[DFT-r2SCAN] tetragonal La4Ca3 (I4/mmm, #139), (101) surface plane, slab thickness = 7.4 Å: ⟨dNN⟩ = 3.567 Å, distance between the top and bottom atomic planes of the slab = 6.338 Å, smallest interatomic separation = 3.267 Å
[DFT-HSE06] InGeO3 (P-31m), (10-10) surface, 4.6 Å film: ⟨dNN⟩ = 1.839 Å, distance between the top and bottom atomic planes of the slab = 2.985 Å, smallest interatomic separation = 1.788 Å